[evGW@r2SCAN] InB3N4 (space group Cm), +1% (001) biaxial strain, out-of-plane dimension fixed: theoretical smallest direct gap = 1.955 eV
[PBE0] beryllium zinc sulfide (BeZnS2) (space group P-4m2), under biaxial strain of +3% in the (001) plane: theoretical smallest direct gap = 4.862 eV